{"formula": "Mg2ZnP2", "sg": "Ibca", "xc": "r2SCAN", "theoretical density [g/cm³]": 2.87, "energy relative to competing phases [meV per atom]": 32, "cohesive energy of the solid [eV per atom]": 2.96}
{"formula": "TiSn2O6", "sg": "#136", "xc": "r2SCAN", "theoretical density [g/cm³]": 6.10, "energy relative to competing phases [meV per atom]": 33, "cohesive energy of the solid [eV per atom]": 5.46}
{"formula": "Ba2ScCl7", "sg": "#4", "xc": "r²SCAN+rVV10", "theoretical density [g/cm³]": 3.43, "energy relative to competing phases [meV per atom]": 8, "cohesive energy of the solid [eV per atom]": 4.60}
{"formula": "MnGaSi", "sg": "P4/nmm", "xc": "r2SCAN", "theoretical density [g/cm³]": 6.02, "energy relative to competing phases [meV per atom]": 55, "cohesive energy of the solid [eV per atom]": 3.75, "DOS at E_F [per eV per atom]": 0.31}